Compound & Space group & System & measured & Method & Remark & Result \\
\hline
AlFe$_3$Y$_2$ & R$\bar{3}$m, No. 166 & - & - & r²SCAN & - & volume per atom 17.5 Å³/atom \\
CsLuTe$_3$Zn & Cmcm, No. 63 & - & - & strained cells' levels (r2SCAN, without spin-orbit coupling) & - & electron deformation potential 1.9 eV \\
Ni2In-type dicobalt germanide & - & - & - & r²SCAN & - & largest atom-resolved magnetic moment 1.58 Bohr magnetons; saturation magnetization 0.00 T; absolute spin polarisation at the Fermi level 0.00 %; energy change from FM to the most stable non-FM ordering -40 meV per magnetic atom \\
AlSe & R3m & - & - & MPB, on r2SCAN with the gap of HSE06 & the shortest wavelength that was tried & minimum wavelength for anomalous GVD in a waveguide 809 nm \\
AlInLi$_2$Se$_4$ & I$\bar{4}$, No. 82 & - & - & derived from AMSET without the carriers' screening of phonons (r2SCAN's bands fitted to HSE06's, with spin-orbit coupling), and from the phonons' Boltzmann equation (r2SCAN+rVV10) & - & ZT_max (n-type, T = 600 K, κ$_{ph}$ scaled from 300 K) 0.053 \\
B$_2$CCo$_2$Y & I4/mmm, No. 139 & (110) slab, non-spin-polarized & - & PBEsol & - & surface energy 2.18 J/m² \\
Nb6AlC4 & Cmcm & - & - & r²SCAN & - & intrinsic resistivity at 300 K 56.3 micro-ohm cm \\
HfOSc$_3$ & Pm$\bar{3}$m, No. 221 & non-spin-polarized & - & r2SCAN+rVV10 & - & D$_{calc}$ 6.04 g/cm3; atomization energy per atom 5.58 eV per atom; density of states at the Fermi energy 1.486 per eV per atom \\
Cd$_4$SeTe$_3$ & Pmm2, No. 25 & - & - & r²SCAN & - & magnetic moment 0.00 μB/atom \\
Ba$_2$BiO$_6$Sc & Fm$\bar{3}$m, No. 225 & (311) slab & - & r²SCAN & - & ionization potential (IP) 4.30 eV \\
BaO$_{12}$Sr$_3$Ti$_4$ & I4mm, No. 107 & - & - & r2SCANh & - & high-frequency dielectric constant 5.12; frequency of the lowest Γ-point optical mode -67 cm^-1; maximum zone-center phonon frequency with LO-TO splitting 809 cm^-1 \\
Hf2NbIn & P4/mmm & - & - & r2SCAN+rVV10 & - & ratio of the second-largest to the largest principal plasma energy 1; flat-surface solar absorptance 46 %; visible light transmittance of a film 10 nm thick 27 %; localized surface plasmon resonance quality factor −ε$_1$/ε$_2$ at 633 nm 0.00; reflectivity at 633 nm 48 %; 633 nm reflectivity contrast between light polarizations 9 points \\
As$_2$BeGe & I$\bar{4}$2d, No. 122 & - & - & HSE06 & - & computed min. direct gap 1.69 eV; computed E$_g$ (with SOC) 1.17 eV; D$_{calc}$ 4.87 g/cm3; energy above the convex hull of competing phases -63 meV atom⁻¹ \\
F$_5$LiTi & C2/c, No. 15 & - & - & r2SCAN+U & - & magnetic moment 0.00 μB/atom \\
B$_2$GeMn$_5$ & I4/mcm, No. 140 & - & - & r²SCAN & - & G 111 GPa; Young's modulus of elasticity 257 GPa \\
As$_2$K$_2$Si & Ibam, No. 72 & - & - & Boltzmann equation in r2SCAN & - & wave-like tunneling fraction of the lattice thermal conductivity at 300 K from the Boltzmann transport equation with r2SCAN 6.92 %; highest-to-lowest directional ratio of lattice thermal conductivity κ$_l$ at 300 K obtained by solving the BTE with r2SCAN force constants 3.22; worst-direction phonon thermal conductivity k$_{ph}$ at 300 K (Boltzmann transport, r2SCAN) 0.87 W/(m·K); r2SCAN BTE mode-averaged phonon linewidth normalized by frequency at 300 K 2.65 %; avg. lattice thermal conductivity (LTC) at 300 K with the r2SCAN meta-GGA 1.6 W/(m·K) \\
two-layer pseudowollastonite (calcium metasilicate) & C2/c, No. 15 & - & formation enthalpy = -377.4 kcal/mol (α (pseudowollastonite), 298 K) & r2SCAN+rVV10 & - & ΔE$_f$ -3.30 eV per atom \\
Bi2S6O21 & P-1 & - & - & r2SCANh & - & volume per atom 13.4 Å³/atom \\
Mn$_4$N$_3$ & I4/mmm, No. 139 & - & - & r2SCAN+DMFT at 600 K, paramagnetic, with an assumed rate for phonons & - & dc resistivity ρ at T = 600 K (DMFT) 176 micro-ohm cm; Seebeck coefficient S at T = 600 K from dynamical mean-field theory -13.3 μV/K \\
Ga$_2$Mg$_2$S$_3$Te$_2$ & P$\bar{3}$m1, No. 164 & wavelength: 1310 & - & HSE06 with independent particles, at long wavelengths & - & long-wavelength refractive index (HSE06-IPA) 2.50; HSE06 independent-particle birefringence in the long-wavelength limit 0.052 \\
cadmium indium sulfide (CdIn$_2$S$_4$) & Fd$\bar{3}$m, No. 227 & - & - & a photodiode's simulation (drift-diffusion, with HSE06's gap and AMSET on r2SCAN's bands) & - & photodetector bandwidth 11.31 GHz; η × f$_{3dB}$ 11.31 GHz; J$_{sat}$ 674.2 A/cm²; QE at 355 nm 100 % \\
In$_2$Te$_6$Zn$_3$ & C2, No. 5 & - & - & r2SCAN+U & - & Debye velocity v$_D$ 2.04 km/s; maximum sound velocity over all directions 3.52 km/s; speed of the slowest acoustic mode in its slowest direction 1.47 km/s; polycrystalline acoustic impedance 18.2 MRayl; Cahill minimum thermal conductivity κ$_{min}$ at 300 K 0.37 W/(m·K) \\
silicon monoselenide (SiSe) & Cmc2$_1$, No. 36 & (010) slab & - & r2SCAN+D4 & - & surface energy 0.12 J/m² \\
Ge$_4$Sc$_5$ & Pnma, No. 62 & - & - & PBEsol & - & magnetic moment 0.00 μB/atom \\